Computed values

With r2SCAN meta-GGA, we obtain for In3Ga3Sb5P (space group Cm, No. 8) a highest zone-centre vibration of the computed cell of 317.8 cm⁻¹ and an energy of mixing from InGaP2 and InGaSb2 in the Cm structure of 38.02 meV/atom.

With r2SCAN meta-GGA, we obtain for BaSrC2O6 (space group P21/m) a highest zone-centre vibration of the computed cell of 1517 cm⁻¹.

With SevenNet-0 (machine-learned potential), we obtain for zinc-blende ScN (space group F-43m, No. 216) a highest zone-centre vibration of the computed cell of 644.9 cm⁻¹.

Calculations on CaAu3Al2 (space group P6/mmm, No. 191) with r2SCAN meta-GGA yield a highest zone-centre vibration of the computed cell of 348.1 cm⁻¹.

With SevenNet-0 (machine-learned potential), we obtain for CrTe2 (space group Pa-3, No. 205) a highest zone-centre vibration of the computed cell of 185.0 cm⁻¹.

Calculations on CdGe3I8 (space group R-3m, No. 166) with r2SCAN+rVV10 yield a highest zone-centre vibration of the computed cell of 171.7 cm⁻¹ and an energy of mixing from GeI2 and CdI2 in the R-3m structure of 3.488 meV/atom.

With SevenNet-l3i5 (machine-learned potential), we obtain for Rb2PdCuCl6 (space group Fm-3m) a highest zone-centre vibration of the computed cell of 240.1 cm⁻¹.

With HSE06 hybrid DFT, we obtain for OsFeP4 (space group P2/m, No. 10) a highest zone-centre vibration of the computed cell of 527.0 cm⁻¹.